Computed values

- the reaction Rh(acac)3* → Rh(CH3C(O)CHC(CH2)O)(acac)2* + H* on Rh(111) precovered with 23.5 B per nm², 1.57 nm² cell, acac: acetylacetonate: harmonic transition-state theory on rev-vdW-DF2 (remark: this method missed its lab check on clean surfaces' barriers; the layer has a lower arrangement that the search missed; the surface itself rearranges; the search may have missed a lower arrangement of the layer) reactive sticking coefficient at 300 °C (log10) -1.5
- the reaction Ru(tmm)(CO)3* → Ru(CO)3* + tmm* on Ru(0001) precovered with 10.1 O per nm², 1.59 nm² cell, tmm: trimethylenemethane: harmonic transition-state theory on RPBE//rev-vdW-DF2 (remark: the barrier may be far too high, as the path may not begin at the reactant's lowest pose; DFT didn't follow the whole path; may be too fast, as any rise to the separated fragments isn't counted) log₁₀ of the reaction probability per gas-surface collision at 300 °C, without blocking by the layer -30.2
- transfer of one hydrogen atom from H₂O* to the surface, leaving OH*, on Mo(110) initially covered with 2.3 Cp rings/nm², 1.75 nm² cell: harmonic transition-state theory on r²SCAN+rVV10//rev-vdW-DF2 (remark: the same calculation in rev-vdW-DF2 missed its lab check on clean surfaces' barriers; any barrier to entering the layer is left out) log₁₀ of the reaction probability per gas-surface collision at 300 °C, without blocking by the layer 0.0